{"compound": "clean Ru(0001) compared with amorphous Al2O3 with an OH density of 7.2 nm⁻²", "system": "initial uptake of bis(2,4-dimethylpentadienyl)ruthenium with no inhibitor, 10 Pa precursor partial pressure", "method": "transition-state theory on optB88-vdW//r²SCAN+rVV10 (no better than guessing on published processes)", "remark": "r2SCAN+rVV10 missed its lab check on sticking probabilities; first steps on ideal surfaces, not a film's selectivity; one patch of a glass that a learned potential made; the limits are for a further step that takes 1 s or no time; the slab has a lower form; this approach missed its lab check on selectivity; uptake on Al2O3 may be too low; uptake on Ru(0001) may be too high", "lower limit of log10 of the uptake-rate ratio Ru(0001)/Al2O3 at 150 °C": 0.0, "upper limit of log10(R_Ru(0001)/R_Al2O3) for uptake at 150 °C": 5.7}